{"formula": "OH-terminated SiO2(101) (α-cristobalite, single silanols, 4.9 OH nm⁻²)", "case": "etch step (*O)3ZrF + HCl(g) → (*O)2ZrClF···*OH (HCl adding across the Zr-O back bond; Zr in place of the reacting Si atom), simulation cell of 1.63 nm²", "xc": "HSE06-D3(BJ)//r²SCAN+rVV10", "calculated band gap of the thin slab before the reaction step, including surface states [eV]": 7.64, "highest occupied orbital energy of the initial slab on the absolute vacuum scale [eV]": -9.11, "pre-reaction lowest unoccupied energy level of the slab with respect to vacuum [eV]": -1.46, "calculated band gap of the thin slab at the transition state, including surface states [eV]": 7.11, "calculated electronic gap of the thin slab model with surface-bound products, counting surface states [eV]": 6.84}
{"formula": "Si(111) with a single hydrogen atom chemisorbed on each first-layer silicon atom", "case": "etch step (*Si)SiH2Cl + HF(g) + H2O(g) → *SiH + H2O(g) + SiH2ClF(g) (HF breaking the last Si-Si back bond, with H2O as the proton's relay), simulation cell of 1.15 nm²", "xc": "HSE06-D3(BJ)//r²SCAN+rVV10", "remark": "its k-points omit Γ, so the gap may be too wide", "calculated band gap of the thin slab before the reaction step, including surface states [eV]": 1.85, "highest occupied orbital energy of the initial slab on the absolute vacuum scale [eV]": -5.50, "pre-reaction lowest unoccupied energy level of the slab with respect to vacuum [eV]": -3.65, "calculated gap between the highest occupied and lowest unoccupied levels of the thin slab, surface states included, after the step and loss of any gaseous product [eV]": 1.85, "top of the slab's occupied states relative to vacuum at the end of the step, with any evolved gas removed [eV]": -5.27, "E_LUMO of the reacted slab (E_vac = 0, any gas product removed) [eV]": -3.42}